DFT results

TASK predicts that BaAlGaSe4 [Ama2] has a conduction-band effective mass of 0.54 m₀.

MS0 predicts that a neutral Sr vacancy in Sr2PtH4 [I4/mmm] (35-atom cell) has a calculated max. energy gap near EF of 1.024 eV and a calculated E_LUMO − E_HOMO of 1.024 eV.

DFT-LDA gives a (010) slab of FLaO₃Se [No. 2] (13.4 Å slab) an ionization potential (IP) of 5.63 eV.

GGA-PBEsol predicts that the strontium iridium cobalt silicide Sr₂IrCoSi₂ [No. 115] has a density of states within about 0.4 eV of the Fermi energy of 0.540 states/eV per atom.

r²SCAN gives BaSn2O3 [Imma] a mean atomic volume of 21.5 Å³/atom.

RS-DDH predicts that a neutral O vacancy (VO) (site 2 of 5) in lutetium aluminum niobium oxide Lu₂AlNbO₇ [No. 8] (periodic cell with 33 atoms) has a calculated E_LUMO − E_HOMO of 3.461 eV.

GGA-PBEsol gives the thallium tantalum fluoride TlTaF₆ [No. 148] a calculated max. energy gap near EF of 4.871 eV and a calculated E_LUMO − E_HOMO of 4.871 eV.

GGA-PBEsol predicts that a neutral Ag vacancy in MgAgCu2 [I-4m2] (32-atom cell) has a density of states within about 0.4 eV of the Fermi energy of 0.297 states/eV per atom.